Calculated properties

PBE+D3(BJ) gives rock-salt zinc monoxide (001) in Fm-3m, #225 (8.5 Å thick film) an electron affinity of 4.36 eV. Measurements on ZnO (P63mc) find an electron affinity of 4.2 eV (approximate value).
GGA-PBE gives Mg substituting for Li in Na2Li2Ba3SrH12 in P-4m2 (1 in 4) a unit-cell parameter a of 5.830 angstrom, a cell length c of 8.229 angstrom, an average distance from the dopant site to its 6 nearest neighbors of 1.934 angstrom and a volume change per atom of 2.056 %.
PET-OMat-S (machine-learned potential) gives neutral antisite Li on the Ta sublattice in ferroelectric lithium metatantalate (supercell size: 40 atoms, reference: pure elements) a formation energy of 12.39 eV.
PET-MAD-S 1.6 (machine-learned potential) gives InBP2 in R3m an elastic tensor component C44 of 49.13 GPa.
GGA-PBE predicts that a slab cut parallel to the (110) plane of barium dichloride (film thickness ~10 Å) has a unit-cell parameter a of 5.224 angstrom, a b of 7.387 angstrom, a mean nearest-neighbour (NN) spacing of 3.082 angstrom and a height difference Δz between the highest and lowest atoms of 7.908 angstrom.
GGA-PBEsol gives TiMoGe₂Si₂ (100) in C2, #5 (8.4 Å thick film) a work function φ of 4.44 eV.
r²SCAN predicts that a Cl-for-S substitution in marcasite ferrous disulfide (on 1 of 16 sublattice sites) has a total spin magnetic moment of the cell of 1 μ_B and a maximum site-projected spin moment of 0.296 μ_B.
GGA-PBE gives an In-for-Sn substitution in Ba₂ZrSnO₆ in P4/mmm, #123 (on 1 of 4 sublattice sites) a substitutional energy of 2.02 eV.